| compound | space group | theory | volume [Å³ per atom] |
|---|---|---|---|
| (NH4)2Nd2(CO3)(C2O4)3·2H2O | P-1 | r²SCAN+rVV10 | 9.9 |
| monoclinic HfSnS4 | C2/m | r²SCAN+rVV10 | 23.0 |
| orthorhombic Ce2BiCuS5 | Pnma | DFT (r2SCAN) | 22.4 |
| tetragonal Ca2NiPt3Ga4 | P-4m2 | DFT (r2SCAN) | 18.2 |
| NaCuGa2Se4 | I-4 | DFT (r2SCAN) | 24.2 |
| cubic LiMgIrH6 | P-43m | DFT (r2SCAN) | 8.1 |
| monoclinic Ba2Sr3Ga4 | P21/c | DFT (r2SCAN) | 36.3 |
| monoclinic La8Co3Rh2 | C2/m | DFT (r2SCAN) | 29.1 |